Calculated properties

Ga₂Se₃ [I4₁md], Se_Ga⁰ defect, 40-atom host supercell, Ga-rich regime by DFT-r2SCAN -> E_f 4.53 eV
ZnCu₃Ca₂Ge₄ [P4̄m2], Ge_Cu⁰ defect (5-fold site), pure-element reservoirs, 30-atom supercell by PET-MAD-S 1.6 (machine-learned potential) -> E_f 0.76 eV